Task: estimate the HSE06-D3(BJ)//r2SCAN+rVV10 result for the reaction O-Sn(NMe2)(OH)2* + H2O → O-Sn(OH)3* + HNMe2 (co-reactant's ligand exchange; following O-H* + Sn(NMe2)4 → O-Sn(NMe2)3* + HNMe2 and then O-Sn(NMe2)3* + H2O → O-Sn(NMe2)2(OH)* + HNMe2 and then O-Sn(NMe2)2(OH)* + H2O → O-Sn(NMe2)(OH)2* + HNMe2; the grafted Sn is bonded to one O of the surface) on α-cristobalite SiO2(101) with a single-silanol density of 4.9 nm⁻² (1.63 nm² cell).
Answer: slab LUMO energy relative to vacuum after the reaction step (any gaseous product removed) -2.63 eV